Simulation summary

a-SiO2 in the dried state (surface concentration of free OH: 1.4/nm²) with Si sites that are strained and exposed, reaction PCl3 → PCl2* + Cl* (opening one of the surface's Si-O bonds), supercell area of 1.45 nm² | r2SCAN+rVV10 (remark: not checked against measurements; one patch of a glass that a learned potential made; the slab has a lower form) | reaction energy to the adsorbed products, relative to the separated reactants -1.72 eV
low-density amorphous structure of InGaZnO4 at 5.24 grams per cubic centimetre, In atom (bonded to 4 O; to 5 O without the defect; 2.39 Å from the defect) at an O vacancy (charge +2; the missing O was bonded to 2 In and 2 Zn; nearest metals In at 2.4 Å, Zn at 2.4 Å, Zn at 2.5 Å, In at 2.7 Å and Ga at 3.4 Å) | r2SCAN (remark: not checked against measurements; a learned potential made the glass; without the cell's charged background, about 0.2 eV higher per unit of positive charge; with the core hole its sign may differ) | In 1s binding energy shift without final-state effects, relative to the In average in the defect-free film 0.45 eV | In 1s binding energy shift in the initial-state approximation, relative to the same atom without the defect 0.52 eV